First-principles data

Mo(110) surface with a 1/2 ML (2×1) oxygen overlayer in threefold sites, surface Mo atom (bonded to O and 10 Mo, and to N of the adsorbate; 1.2 Å below the adsorbate-free surface's top heavy atom) beside adsorbed atomic N, adsorbed at an areal density of 0.89/nm² by r2SCAN+rVV10 → internuclear distance of the molybdenum-oxygen bond 2.07 Å, smallest bond length d(Mo–Mo) 2.66 Å, largest bonded Mo–Mo distance 3.25 Å, Mo–N(ads) bond length 2.16 Å